Computed values

At the r²SCAN level, Eu<sub>2</sub>Zn<sub>7</sub>Al [P-4m2] ([110] axis strained uniaxially by +2%) (remark: doubtful) shows a N(E) within ~0.2 eV of E<sub>F</sub> of 0.960 states/eV per atom and an elastic strain energy of 1.260 meV per atom.

According to LAK, Ti<sub>2</sub>IrAl<sub>5</sub> [C2/m] (remark: doubtful: it includes the strain energy of another functional's geometry) has an E<sub>f</sub> of -0.5 eV per atom.

According to SevenNet-0 (machine-learned potential), Ti<sub>4</sub>AlSn [P-6m2] has a VRH shear modulus G of 19.34 GPa, a polycrystalline Young's modulus (Hill) of 54.87 GPa, a c<sub>11</sub> of 138.4 GPa, a c<sub>12</sub> of 114.7 GPa, a c<sub>13</sub> of 78.60 GPa and a c<sub>33</sub> of 188.1 GPa.

According to GW (G0W0 from r2SCAN), CsAgCdTe<sub>2</sub> [I-4m2] has a threshold energy for strong absorption (10 per micrometer) of 3.320 eV, a spectral reflectance at 589 nm of 22.20 %, a real part of the complex refractive index at 589 nm of 2.781, an absorption index k at 589 nm of 0.045, a real part of the complex refractive index at 193 nm of 1.837 and an absorption index k at 193 nm of 2.157.

According to DD-PBE0, LaFBr<sub>2</sub> [P6<sub>3</sub>/mmc] (at the lattice parameters of LaFI<sub>2</sub>) has a calculated direct band gap of 6.694 eV.

According to GGA-PBEsol, Pd8Ni3Pt [P1] has an a-axis lattice constant of 5.218 Å, a cell parameter along the b axis of 5.394 Å, a c lattice constant of 6.879 Å, a mass density of 12.30 g/cm3, a mean NN distance of 2.597 Å and a minimum first-shell distance around Pt of 2.576 Å.

According to GGA-PBEsol, CaRuSi<sub>3</sub> [Cmmm] has a wavenumber of the lowest-lying optical phonon at the Brillouin zone centre (negative if imaginary) of 81.67 cm⁻¹.

At the GGA-PBEsol level, CrNiF<sub>6</sub> [R-3] ((0001) biaxial strain, ε = -3%) shows a maximum spin magnetic moment on a single atom of 1.774 μ_B, an elastic strain energy of 3.813 meV per atom and a direction-averaged in-plane stress σ<sub>ip</sub> (positive for tension) of -1.938 GPa.

At the r²SCAN level, ZrTiS<sub>6</sub> [P-1] shows a calculated direct band gap of 0.987 eV.

According to GFN1-xTB (tight binding), AlGa<sub>4</sub>NP<sub>4</sub> [P1] ((001) biaxial strain, ε = -0.8%) has a volume of 20 Å3/atom.

According to HSE, NbRuMo4 [Cmmm] has a volume of 15 Å3/atom.

According to optB88-vdW, Au<sub>5</sub>Ge [R32] has an E<sub>f</sub> of 0.0 eV per atom.

At the GGA-PBEsol level, In<sub>3</sub>Sb<sub>2</sub>As [I4/mmm] shows a N(E) within ~0.2 eV of E<sub>F</sub> of 0.547 states/eV per atom.

According to GGA-PBEsol, Ir4As4Te3Se [R3] has an E<sub>f</sub> of -0.5 eV per atom.

At the evGW0@r2SCAN level, Hf<sub>3</sub>SnS<sub>5</sub>Se<sub>3</sub> [P3m1] shows a calculated E<sub>g</sub> of 1.4 eV.

At the r2SCAN+rVV10 level, Co<sub>3</sub>PtSe<sub>4</sub>S<sub>4</sub> [C2/m] shows a volume of 17 Å3/atom.

At the MACE-MPA-0 (machine-learned potential) level, In<sub>8</sub>B<sub>2</sub>AsPSb<sub>8</sub> [C222] shows a wavenumber of the lowest-lying optical phonon at the Brillouin zone centre (negative if imaginary) of 32.95 cm⁻¹.

At the OFR2 level, Nb5Al2C2N [R-3m] shows a N(E) within ~0.2 eV of E<sub>F</sub> of 0.286 states/eV per atom.

At the PET-OMAD-S (machine-learned potential) level, Ni<sub>4</sub>Ru<sub>3</sub>Al [Pmmm] ((001) biaxial strain, ε = +0.75%) shows an elastic strain energy of 1.356 meV per atom and a direction-averaged in-plane stress σ<sub>ip</sub> (positive for tension) of 2.399 GPa.

At the GGA-PBEsol level, MgSc2Se2Te2 [C2] (remark: doubtful) shows a hole effective mass (harmonic mean over directions) of 1.821 m₀.

At the r2SCAN+rVV10 level, tin oxalate [C2/c] ((001) biaxial strain, ε = -1%) shows an elastic strain energy of 0.720 meV per atom and a direction-averaged in-plane stress σ<sub>ip</sub> (positive for tension) of -0.534 GPa.

At the vdW-DF3-opt2 level, Ag<sub>2</sub>Al<sub>2</sub>SeS<sub>3</sub> [C2/m] (remark: doubtful: it includes the strain energy of another functional's geometry) shows an E<sub>f</sub> of -0.6 eV per atom.

At the SevenNet-l3i5 (machine-learned potential) level, MoAu5 [P2/m] shows an E<sub>f</sub> of 0.2 eV per atom.

According to r2SCAN0, Sr3WO6 [C2/m] (+2% biaxial strain in the (010) plane, other dimensions held) has a calculated direct band gap of 5.590 eV.